* Co2Ni2SiGe3 (Pm), +1.6% biaxial strain in the (001) plane: r2SCAN mean density of states in a window of roughly ±0.2 eV centred on EF 0.334 states/eV per atom
* hafnium vanadium niobium sulfide (HfVNbS6) (P3m1), on the lattice of HfZrNbS6: PBE+D3(BJ) mean density of states in a window of roughly ±0.2 eV centred on EF 0.466 states/eV per atom, spin polarisation near the Fermi level 44.07 %, largest on-site spin moment 1.181 μ_B
* Pb3Ga5 intermetallic (C222): PBEsol mean density of states in a window of roughly ±0.2 eV centred on EF 0.436 states/eV per atom
* NbMoAl6 intermetallic (Cmmm): PBEsol mean density of states in a window of roughly ±0.2 eV centred on EF 0.399 states/eV per atom, Voigt–Reuss–Hill shear modulus 96.34 GPa, aggregate Young's modulus Y (VRH) 235.1 GPa, νH 0.220, longitudinal sound velocity vl (polycrystalline) 7.496 km/s, S-wave velocity of the polycrystalline material 4.490 km/s
* tantalum niobium selenide (TaNb2Se6) (C2/m), -3% biaxial strain in the (001) plane: PBE+D3(BJ) mean density of states in a window of roughly ±0.2 eV centred on EF 0.409 states/eV per atom, strain energy per atom 21.25 meV/atom, average in-plane normal stress (+ tensile, − compressive) -5.574 GPa
* Ti4C3N (Pm-3m): PBE mean density of states in a window of roughly ±0.2 eV centred on EF 0.219 states/eV per atom
* tungsten rhenium telluride (WReTe4) (P-6m2), at 3 GPa: r2SCAN mean density of states in a window of roughly ±0.2 eV centred on EF 0.503 states/eV per atom
* gamma-TiCu: PBE mean density of states in a window of roughly ±0.2 eV centred on EF 0.624 states/eV per atom, mean carrier speed at the Fermi energy 3.762 10⁵ m/s, relative energy E_rel (reference: P-6m2 structure) -247.8 meV/atom
* TiCoAl2 intermetallic (P4/mmm): PBEsol mean density of states in a window of roughly ±0.2 eV centred on EF 0.881 states/eV per atom, mean carrier speed at the Fermi energy 3.021 10⁵ m/s
* lithium bismuth niobium sulfide (Li2BiNbS6) (R3): PBEsol mean density of states in a window of roughly ±0.2 eV centred on EF 0.656 states/eV per atom
* AgCuZn2 intermetallic (P4/mmm), +4.5% uniaxial strain along [110]: WC mean density of states in a window of roughly ±0.2 eV centred on EF 0.255 states/eV per atom, mean carrier speed at the Fermi energy 12.61 10⁵ m/s
* Ag3Sn4 intermetallic (I4/mmm), on the lattice of Ag3In4: LDA mean density of states in a window of roughly ±0.2 eV centred on EF 0.467 states/eV per atom
* B2 ScCd: PBEsol+SOC mean density of states in a window of roughly ±0.2 eV centred on EF 1.055 states/eV per atom, mean carrier speed at the Fermi energy 3.258 10⁵ m/s
* rock salt ScP: LDA mean density of states in a window of roughly ±0.2 eV centred on EF 0.134 states/eV per atom, Voigt–Reuss–Hill shear modulus 70.75 GPa, aggregate Young's modulus Y (VRH) 175.0 GPa, single-crystal elastic constant C11 256.6 GPa, single-crystal elastic constant C12 37.67 GPa, single-crystal elastic constant C44 52.46 GPa
* tin telluride (SnTe) (R-3m), on the lattice of GeTe: WC (remark: doubtful) mean density of states in a window of roughly ±0.2 eV centred on EF 0.113 states/eV per atom
* PdPtGeSi (Pm): LDA mean density of states in a window of roughly ±0.2 eV centred on EF 0.278 states/eV per atom